| formula | space group | system | method | remark | bulk modulus [GPa] |
|---|---|---|---|---|---|
| ZrAuLi2 | Pmm2 | - | PET-MAD-S 1.6 (machine-learned potential) | doubtful: it relaxed to a cell whose proportions differ from the given one's by over 8% | 45 |
| Ba1 Ge1 Rh1 Sr1 | No. 160 | - | PET-MAD-S 1.6 (machine-learned potential) | - | 23 |
| Al4 Mo3 Rh1 | No. 65 | - | PET-OMat-S (machine-learned potential) | - | 171 |
| Co1 Re2 Zn1 | No. 99 | - | PBEsol | - | 247 |
| Hf1 Mg2 Pt3 | No. 123 | - | MACE-MPA-0 (machine-learned potential) | - | 138 |
| N1 Nb1 Ta1 | No. 129 | - | HSE06 | - | 280 |
| As1 Au2 Cu1 Te4 | No. 121 | - | PBEsol | - | 61 |
| ZrW2S6 | C2/m | - | rVV10 | - | 45 |
| Au2 Br1 I1 | No. 113 | - | HSE06+D3(BJ) | doubtful: it relaxed to a cell whose proportions differ from the given one's by over 8% | 19 |
| Al2 Cu1 Pt4 Zn1 | No. 65 | - | r2SCAN | - | 212 |
| Ag2 Mg1 S4 Si1 | No. 111 | - | PBEsol | - | 68 |
| V7Cu | Im-3m | - | PBEsol | - | 196 |
| As4 Cd1 Mg1 | No. 17 | 2 + 2 superlattice | PET-OMat-S (machine-learned potential) | - | 34 |
| Mo2Sn3Pb | Fmm2 | - | PBEsol | - | 124 |
| Au6 Ga3 Nb2 Ta1 | No. 65 | - | MACE-MPA-0 (machine-learned potential) | - | 124 |
| Li2TlPO4 | I-42m | - | MACE-MPA-0 (machine-learned potential) | - | 53 |
| BaCaCdAg | Amm2 | - | PBEsol | - | 25 |
| Cu1 In1 S3 Sr1 | No. 63 | - | PBEsol | - | 59 |
| InAl5 | Pmmm | - | PBEsol | - | 65 |
| Ta2TiVSi4 | Pmm2 | - | PET-OMAD-S (machine-learned potential) | - | 172 |
| Hf1 N1 Nb2 | No. 129 | - | MACE-MPA-0 (machine-learned potential) | - | 212 |
| As2 Ga2 In3 Sb3 | No. 160 | - | PBEsol | - | 50 |
| Cr4 Ga1 Ni1 S8 | No. 216 | - | PBEsol | - | 96 |
| Au2 In2 Pb1 Sb1 | No. 160 | - | PBEsol | - | 69 |
| Ba1 Hg1 P2 Sr1 | No. 36 | - | PBE0 | - | 45 |
| Lu2Ni2Ga | Immm | - | PBEsol | - | 112 |
| HfRu2Si2 | I4/mmm | - | PBEsol | - | 210 |
| Mg2Zr2Li | I4/mmm | - | HSE06 | doubtful: it relaxed to a cell whose proportions differ from the given one's by over 8% | 58 |
| Co1 Ni3 Rh2 Ti2 | No. 69 | - | PBEsol | - | 222 |
| Hf3 P4 Sb2 Sr3 | No. 2 | - | HSE06 | - | 69 |
| B1 Ga3 N2 P2 | No. 156 | - | PBEsol | - | 135 |
| Ag1 Au2 Cu9 | No. 164 | - | PBEsol | - | 165 |